Simulation summary

We ran optB88-vdW//rev-vdW-DF2 on CN* → C* + N* on N-precovered Ir(111) (5.8 N/nm²) (surface cell area 1.03 nm²) (remark: the same calculation in rev-vdW-DF2 missed its lab check on clean surfaces' barriers; the barrier may be too high, as the path starts above the reactants' lowest state) and found that its activation barrier relative to the adsorbed reactant is 2.88 eV, its reverse Ea relative to isolated adsorbed products is 1.52 eV and its change in apparent activation energy relative to the clean surface, both measured from the gas phase is 1.48 eV.

When HCOOH* dissociation into HCO* and OH* on Ru(101̄5) with 5.9 preadsorbed C₂H₅ per nm² (surface cell area 1.35 nm²) is calculated with r2SCAN+rVV10//rev-vdW-DF2 (remark: the same calculation in rev-vdW-DF2 missed its lab check on clean surfaces' barriers; the layer rearranges into a higher form than its reference, and a lower one may exist; the layer has a lower arrangement that the search missed; the barrier may be too high, as the path starts above the reactants' lowest state; the search may have missed a lower arrangement of the layer), the activation barrier relative to the adsorbed reactant is 0.68 eV.

We ran rev-vdW-DF2 on the elementary step HCOOH* ⟶ COOH* + H* on a Rh(211) surface precovered with hexafluoroacetylacetonate at 1.7 nm⁻² (1.78 nm² cell, hfac: hexafluoroacetylacetonate) (remark: this method missed its lab check on clean surfaces' barriers; the layer has a lower arrangement that the search missed; the search may have missed a lower arrangement of the layer; the saddle is mainly another motion than the bond's breaking) and found that its activation barrier relative to the adsorbed reactant is 0.48 eV and its reverse Ea relative to isolated adsorbed products is 1.14 eV.

When *CH₃CH₂OH → *CH₃CHOH + *H on (CH₃)₃CN*-precovered Mo(110), 2.9 (CH₃)₃CN* nm⁻² (surface cell area 1.75 nm²) is calculated with rev-vdW-DF2 (remark: this method missed its lab check on clean surfaces' barriers), the activation barrier relative to the adsorbed reactant is 0.73 eV and the reverse Ea relative to isolated adsorbed products is 1.19 eV.